Crystal  Functional  Remark  Result  measured
P-4m2 AlGaAs2(100) [zincblende (110)] on F-43m SiGe(110)  hybrid DFT (HSE06)  not checked against measurements  VBM of the film relative to the substrate -0.64 eV; CBM of the film relative to the substrate 0.10 eV  -
RhSi on InAs(001)  DFT (r2SCAN)  -  interface energy per unit area 1.37 J m-2  -
P4/mmm TiAl(110) on Pm-3m VTc(110)  r2SCAN+rVV10  -  work of separation (WoS) 4.18 J m-2; shortest distance across the interface 2.32 Å; contact potential difference (CPD) -0.74 eV  -
amorphous gallium niobate/gallium nitride heterojunction  r2SCAN with hybrid band edges  a learned potential made the glass  VBO (barrier for holes) 1.312 eV  -
crystalline Zr3MoN4/amorphous zirconia, interfacial oxygen 7 nm⁻²  r2SCAN with HSE06 band edges  a learned potential made the glass; doubtful  ΦBp 3.313 eV  -
niobium(110) coating on yttrium oxide (110) (bixbyite structure)  r2SCAN+rVV10 with HSE06 band edges  -  ΦBn 1.71 eV  -
cubic aluminum arsenide (110)/tetragonal copper gallium diselenide (110) stack, lattice match 3  r2SCAN+rVV10  -  interfacial separation energy per unit area 0.58 J m-2; minimum film–substrate interatomic distance 2.29 Å; dipole at the interface -0.02 eV  -
amorphous silica/gallium nitride (000-1) heterojunction  r2SCAN with dielectric-dependent hybrid r2SCAN band edges  a learned potential made the glass; this method missed its lab check  VBO (barrier for holes) 3.40 eV; internal photoemission barrier 6.26 eV  the interface of GaN with SiO2: valence band offset = 2.4 eV (GaN's edge is the higher, ALD film, XPS)
palladium(111) coating on bismuth oxychloride (001) (matlockite structure)  r2SCAN+rVV10 with HSE06 band edges  -  ΦBn 0.24 eV  -
I4/m Hf5Te4(110) on P63/mmc Ti2AlN(0001)  r2SCAN+rVV10  -  work of separation (WoS) 2.53 J m-2; shortest distance across the interface 2.74 Å; contact potential difference (CPD) -1.35 eV  -
film of Hf3Rh5 on gallium nitride (10-10)  r2SCAN with HSE06 band edges  this method failed its lab check  ΦBn 0.75 eV; ΦBp 2.40 eV  -
film of PtSn on gallium arsenide (001)  DFT (r2SCAN)  -  interface energy per unit area 0.84 J m-2  -
Fm-3m HfO2(110) on Pnma Ca2SiO4(010)  r2SCAN+rVV10  -  work of separation (WoS) 2.13 J m-2; shortest distance across the interface 2.00 Å; interfacial dipole energy 0.64 eV  -
film of NbRh3 on AlGaN2(0001)  r2SCAN with HSE06 band edges  this method failed its lab check  ΦBn 2.48 eV; ΦBp 1.70 eV  -
ReO3-type scandium fluoride (100) deposited on cubic cobalt(II) oxide (100)  r2SCAN+rVV10 with HSE06 band edges  -  VBM of the film relative to the substrate -6.02 eV; CBM of the film relative to the substrate -0.84 eV  -
niobium(110) coating on SrO-terminated strontium titanate (001) (cubic perovskite structure)  r2SCAN+rVV10 with HSE06 band edges  -  ΦBn 0.07 eV  -